Calculated properties

Compound & Symmetry & Case & Method & Remark & Result \\
\hline
electron-induced dipolar dissociation of gaseous SiF(NH₃) into F⁻ and Si(NH₃)⁺ & - & - & B2GP-PLYP-D3(BJ)//ωB97X-D3(BJ) & not checked against measurements & thermochemical threshold at 0 K 8.87 eV \\
NH₂/NH-terminated β-Si₃N₄(0001) with 6.0 NH₂ nm⁻² and 6.0 NH nm⁻² & - & Ta atom (bonded to 5 F, and to N of the surface) of intact adsorbed TaF5, 0.67 nm⁻² coverage & r²SCAN+rVV10 & - & minimum Ta–F bond length 1.86 Å; longest Ta–F bond length 1.90 Å; adsorbate–substrate bond distance d(Ta–N) 2.23 Å; z coordinate relative to the highest non-hydrogen atom of the slab without adsorbate 2.2 Å \\
Na + Ca system (two neutral atoms in free space) & - & lowest state identified, atoms colliding head-on, vs. initial relative kinetic energy & scalar-relativistic Hartree-Fock & not checked against measurements & minimum approach distance at an energy of 1 eV 2.666 Å; minimum approach distance at an energy of 3 eV 2.117 Å; minimum approach distance at an energy of 10 eV 1.567 Å; minimum approach distance at an energy of 30 eV 1.226 Å; minimum approach distance at an energy of 100 eV 0.872 Å; minimum approach distance at an energy of 300 eV 0.612 Å \\
amorphous form of InGaZnO₄ & - & O atom (bonded to 1 In, 1 Ga and 1 Zn; 3.01 Å from the defect) at an O vacancy (charge 0; the missing O was bonded to 3 In and 1 Ga; nearest metals Ga at 1.4 Å, In at 1.9 Å, In at 2.2 Å, In at 2.6 Å and Ga at 3.4 Å) & r2SCAN & not checked against measurements; a learned potential made the glass; with the core hole its sign may differ & O 1s binding energy shift without final-state effects, relative to the O average in the defect-free film -0.20 eV; initial-state O 1s core-level binding energy shift relative to the same atom in the defect-free structure 0.13 eV \\
hydroxyl-terminated monoclinic HfO₂(1̄11) with 2.3 terminal and 2.3 bridged OH per nm² & - & band of the O-H stretch of hydrogen-bonded OH bonded to two Hf (one mode per cell) at the reacting site before the step O-H* + SiMe2(NMe2)2 → O-SiMe2(NMe2)* + HNMe2, in-plane cell area of 1.3 nm² & PBEsol & not checked against measurements & absolute IR intensity A per cell (E-field perpendicular to the surface) 47 km/mol \\
GeSi₃ & P4̄m2 & Ta_{Ge} center, atomically ordered alloy & DD-RSH-CAM & - & minimum Ta–Si interatomic distance in charge state +1 2.46 Å; Ta off-site displacement, q = +1 0.85 Å; minimum Ta–Si interatomic distance in charge state 0 2.50 Å; Ta off-site displacement, q = 0 0.08 Å; minimum Ta–Si interatomic distance in charge state -1 2.48 Å; Ta off-site displacement, q = -1 0.03 Å \\
wurtzite GaN & P63mc & Ti on Ga's site, charge 0, spin 1/2, about Cs symmetry, nucleus: Ga with 4 N at 1.94 to 1.95 Å, 3.2 Å from the atom with the most spin, mean of 2 alike & HSE06 & the isotropic part lacks core polarization & isotropic hyperfine parameter a(⁶⁹Ga) 51.9 MHz; ⁶⁹Ga anisotropic hyperfine parameter b (A∥ = a + 2b) 2.05 MHz \\
gaseous IrClBr⁻ & - & triplet, anion of: bromochloroiridium & PBE0-D3(BJ)//ωB97X-D3(BJ) & the singlet is spin-contaminated, so the true gap is probably about twice this & ΔE_elec(singlet − triplet) 0.39 eV \\
ferroelectric LN & - & Crᵢ center & HSE06 & a lower state may be missing; less sure for a partly filled d or f shell; the host's gap is unsure; the guest may have taken a host atom's site; this method missed its lab check & transition level (3+/4+) above E_v 1.48 eV; transition level (3+/4+) below E_c 3.75 eV; triple donor level (2+/3+) above E_v 4.34 eV; triple donor level (2+/3+) below E_c 0.89 eV \\
the reaction SiIN(CH3)2* → N(CH3)2* + SiI* on Si-terminated ZrSi2(021) (axes c < a < b) & - & - & rev-vdW-DF2 & not checked against measurements & surface reaction energy ΔE, each adsorbate in its own cell -0.77 eV \\
unsupported (100) slab of rutile TiO₂ (space group P42/mnm) containing 6 cation layers & - & -2% in-plane biaxial strain, unpassivated & one-shot HSE06 on r²SCAN+rVV10 orbitals and geometries & not checked against measurements; the k-mesh can miss a band edge & E_vac − E_VBM averaged over both surfaces 8.75 eV \\
reaction Cu(hfac)(vtms)* → Cu(CF3C(O)CC(CF3)O)(vtms)* + H* on Al-terminated θ-CuAl2(001) & - & hfac: hexafluoroacetylacetonate, vtms: vinyltrimethylsilane, SiC5H12 & harmonic transition-state theory on rev-vdW-DF2 & this method missed its lab check on barriers; it probably has a faster way to split & log10 of the forward rate coefficient in s⁻¹ at 200 °C -3.1; log10 of the forward rate coefficient in s⁻¹ at 300 °C -0.3; log10 of the forward rate coefficient in s⁻¹ at 400 °C 1.7; base-10 logarithm of the per-site reverse rate constant in s⁻¹ at 300 °C and unit coverages 2.0; log10 of the reactive sticking coefficient at 300 °C 0.0 \\
the gas-phase dissociative electron attachment e⁻ + Si(NH2)(NMe2)3 → Si(NMe2)3⁻ + NH2 & - & - & ωB97M-V//ωB97X-D3(BJ) & not checked against measurements & thermochemical threshold at 0 K 3.70 eV \\
lone hafnium atom on a free-standing one-layer 1H-MoS₂ membrane with one vacant S column (two S atoms missing) & - & - & r²SCAN+rVV10 & this method missed its lab check & adsorption energy at the most stable site, relative to the isolated atom (positive = bound) 6.41 eV; transition-state energy for penetration relative to the free atom -2.47 eV; formation energy at the most stable site, referenced to bulk Hf 0.28 eV; E_TS for penetration vs. bulk Hf 4.21 eV; lowest-energy-site energy with respect to an adatom on the pristine monolayer -3.61 eV; transition-state energy of through-layer migration, adatom on the pristine layer as reference 0.32 eV \\
polar Pca2₁ HfO₂ containing Gd on 6.25% of cation sites together with compensating O-site vacancies on 1.56% of O sites & - & zero stress, single Hf₃₀Gd₂O₆₃ SQS, single domain, axis 1 ∥ long axis, axis 3 ∥ P (fluorite reference) & PBEsol & not checked against measurements & stiffness coefficient C11 367 GPa; stiffness coefficient C22 376 GPa; stiffness coefficient C33 372 GPa; stiffness coefficient C23 126 GPa; stiffness coefficient C13 116 GPa; stiffness coefficient C12 147 GPa \\
amorphous oxide with a metal composition of In:Ga:Zn = 10:1:1 & - & In atom (neighbours O at 2.06, 2.08, 2.11, 2.11 and 2.25 Å; nearest metal In at 3.20 Å; 5.09 Å from the defect) at an O vacancy (charge +1; the missing O was bonded to 3 In and 1 Ga; nearest metals Ga at 1.9 Å, In at 2.3 Å, In at 2.5 Å, In at 2.8 Å and In at 3.5 Å) & r2SCAN & not checked against measurements; a learned potential made the glass; this method's Ga and In couplings were 30 to 70% too small in two measured radicals; the isotropic part lacks core polarization; this form is never the stable one in HSE06 & ¹¹⁵In hyperfine tensor average (A_xx + A_yy + A_zz)/3 130 MHz; smallest-magnitude principal value of the ¹¹⁵In hyperfine tensor 126 MHz; principal hyperfine parameter A_ii of ¹¹⁵In (second largest in magnitude) 127 MHz; largest-magnitude principal value of the ¹¹⁵In hyperfine tensor 136 MHz \\
SiCl₂F₂(ads) on Si-terminated TiSi₂(111), C54 phase & - & - & r²SCAN+rVV10//rev-vdW-DF2 & the same calculation in rev-vdW-DF2 missed its lab check & adsorption energy (negative values indicate binding) -0.33 eV; formation energy w.r.t. HF(g) + SiH₄(g) + HCl(g) + H₂(g) -4.75 eV \\
Hf₀.₅Zr₀.₅O₂ + 6.25 at.% Y (cation basis), orthorhombic Pbca, antipolar, with 1.56% of O sites empty to balance the dopant charge & - & epitaxially strained to the (001) plane of the polar phase at 0% biaxial strain, in its own lowest-energy orientation, single Hf₁₅Zr₁₅Y₂O₆₃ SQS & r2SCAN & not checked against measurements & calculated electronic band gap (counting any defect levels) 4.01 eV \\
gaseous ReO3(OtBu) & - & - & PBE0-D3(BJ) & - & minimum Re-O distance from the central atom to a ligand 1.692 Å; largest Re-O separation between central Re and a ligand O 1.828 Å; partial charge on the central Re from IAO population analysis 2.09 e; QTAIM charge on the central Re 2.95 e \\
ZrO₂, tetragonal, S.G. P42/nmc, cation sites 6.25% Y and 6.25% Ta & - & relaxed lattice parameters and positions (zero stress), one Zr₂₈Y₂Ta₂O₆₄ SQS, no configurational averaging & r²SCAN+rVV10 & - & effective coordination number of O 3.2; mean interatomic distance from O to its bonded neighbors 2.146 Å \\
aqueous cleavage of the Si-O bond of Si(OH)2-O in the ring Si(OH)2O(Si(OH)2O)3 (a cluster model of SiO2) by HF with H3O⁺ & - & 3 more waters included explicitly, 1 mol dm⁻³ etchant with its components already associated, proceeds associatively & ωB97M-V/SMD//B3LYP-D4 & this method missed its lab check & ΔG‡ at 25 °C (maximum rise in G from the reactants or any prior minimum) 45.3 kJ/mol; lg(k/s⁻¹) per bond from Eyring theory at 25 °C and c(preassociated etchant) = 1 mol/L 4.9 \\
gas-phase diatomic CaO dissociating to Ca + O & - & - & CCSD(T)//ωB97X-D3(BJ) & not checked against measurements & bond dissociation energy at 0 K 3.94 eV \\
bond scission of adsorbed CH₂COH that gives CHCOH* and H* on rhodium (111) & - & - & harmonic transition-state theory on rev-vdW-DF2 & this method missed its lab check on barriers & log10 of the forward rate coefficient in s⁻¹ at 200 °C 11.3; log10 of the forward rate coefficient in s⁻¹ at 300 °C 11.6; log10 of the forward rate coefficient in s⁻¹ at 400 °C 11.8; base-10 logarithm of the per-site reverse rate constant in s⁻¹ at 300 °C and unit coverages 7.3 \\
MFM capacitor at V = 0 (film: Pca21 Hf₀.₅Zr₀.₅O₂ (111), both electrodes: MoN (0001) with N termination) & - & 6 cation layers thick, ordered alloy, NiAs-type MoN strained to match the film, abrupt interfaces, single domain, polarization relative to cubic fluorite & r²SCAN+rVV10 & not checked against measurements & average out-of-plane polar displacement of cations relative to anions in the bulk 0.17 Å \\
hydroxylated hexagonal La2O3(0001), with 10.0 OH per nm² & - & C atom (in C9H17N2Zr; bonded to H, 2 C and Zr; one of 5 alike) of the adsorbed product of the step O-H* + ZrCp(NMe2)3 → O-Zr(C5H5)(NMe2)2* + HNMe2, coverage 0.83 per nm² & r²SCAN ΔSCF on r²SCAN+rVV10 geometries & its lab check passed, but had no case like this; one of several forms of this termination; the surface is metastable, as it has a lower form; the product may have lower forms; a little less sure, as it converged slowly & BE(C 1s) relative to E_vac of the surface prior to adsorption (single-line experimental calibration) 288.42 eV \\
pentamolybdenum trisilicide(101) surface & I4/mcm & outer planes as cut: Si/Mo/MoSi/Mo at depths of 0.0/0.3/0.4/0.5 Å, axes: 9.7 × 9.7 × 4.9 Å & RPBE//rev-vdW-DF2 & not checked against measurements & work function φ 4.28 eV \\
amorphous oxide with a metal composition of In:Ga:Zn = 1:3:2 & - & O atom (bonded to 2 Ga and 1 Zn; 2.47 Å from the defect) at an O vacancy (charge +2; the missing O was bonded to 1 In and 3 Ga; nearest metals Ga at 2.2 Å, In at 2.3 Å, Ga at 2.5 Å, Ga at 2.6 Å and Ga at 3.0 Å) & HSE06 on r²SCAN geometries & such values missed their lab check; a learned potential made the glass & ¹⁷O NMR quadrupolar coupling parameter C_Q -5.99 MHz \\
Σ49 (853)[-111] symmetric tilt grain boundary in bcc Ta & - & - & r2SCAN & - & shortest tantalum-tantalum distance 2.61 Å \\
adsorbate-free Si(001)-(2×1) & - & reaction Si2H6(g) → Si2H5* + H* (dissociative adsorption; Si2H5 goes to the C atom and H to the Si atom) at the two atoms of one dimer (bare Si and bare C), A = 2.36 nm² per surface cell & transition-state theory on HSE06-D3(BJ)//r²SCAN+rVV10 & r2SCAN+rVV10 missed its lab check on barriers & common logarithm of the barrier-crossing frequency per free site, in s⁻¹, from the gas at 1 Torr and 800 °C 4.5; common logarithm of the barrier-crossing frequency per free site, in s⁻¹, from the gas at 1 Torr and 1000 °C 4.1; log10 k_ads→TS (k in s⁻¹) at 400 °C 11.8; log10 k_ads→TS (k in s⁻¹) at 600 °C 11.9; log10 k_ads→TS (k in s⁻¹) at 800 °C 11.9; log10 k_ads→TS (k in s⁻¹) at 1000 °C 11.9 \\
cleavage of the TeO₂Br–Br bond in gas-phase TeO₂Br₂ & - & - & r²SCAN-D4//ωB97X-D3(BJ) & not checked against measurements & bond dissociation energy at 0 K 1.65 eV \\
Co substituting for Al at the Σ5 (310)[001] symmetric tilt grain boundary in CsCl-type RuAl & - & substituting on the most compressed Al site, one solute atom per 0.84 nm² & r2SCAN & not checked against measurements & E_seg relative to a substitutional site in bulk RuAl (negative if bound) 0.22 eV \\
amorphous Si2N2O & - & reaction Si-N + NH3 → Si-NH2 + H-N of one molecule with one Si-N bond, at one 1.76 Å bond picked for a low transition state, with the attacked Si bonded to 2 O and 2 N, and the leaving N to 3 Si at angles of 116° and 130° to the bond, in the product & r²SCAN+rVV10 & a learned potential made the glass & Si–N distance for the scissile bond (attacked to departing atom) 3.07 Å; r(Si_attacked–N_molecule) 1.68 Å; d(N_molecule–H_transferred) 2.69 Å; separation between the departing nitrogen and the hydrogen being transferred 1.01 Å \\